Computed values

Compound	Symmetry	Theory	Remark	Result
ZrNi2	Fd-3m	r2SCAN meta-GGA	-	density 8.39 g/cc; E_hull (compound itself excluded from the hull) 57 meV/atom; cohesion energy 5.39 eV atom⁻¹; density of states at the Fermi level 0.97 per eV per atom
cubic CoLiNiSi	F-43m, no. 216	r2SCAN meta-GGA	-	heat of formation -0.41 eV atom⁻¹
hexagonal Al3Dy3IrSi2	P-62m, no. 189	DFT (PBE)	4f moments left out	net magnetic moment μ 0.00 Bohr magnetons per atom
trigonal Co8H	P-3m1, no. 164	r2SCAN meta-GGA	-	net magnetic moment μ 1.55 Bohr magnetons per atom